DFT results

Crystal	Symmetry	Functional	Density of states within about 0.2 eV of the Fermi level [states/eV per atom]	Spin polarisation near the Fermi level [%]	Largest spin moment on one atom [μB]
WMn2Zn	P4/mmm	hybrid DFT (HSE06)	0.408	35.34	3.914